First-principles data

| formula | space group | method | DOS within ~0.2 eV of E$_F$ [states/eV per atom] | Voigt–Reuss–Hill shear modulus [GPa] | modulus of elasticity (Hill average) [GPa] | elastic stiffness constant C$_{11}$ [GPa] | elastic stiffness constant C$_{12}$ [GPa] | elastic stiffness constant C$_{13}$ [GPa] |
|---|---|---|---|---|---|---|---|---|
| Co$_2$PtSi$_4$W$_2$ | P3m1 | DFT-PBEsol | 0.528 | 57.54 | 158.4 | 279.8 | 172.4 | 179.0 |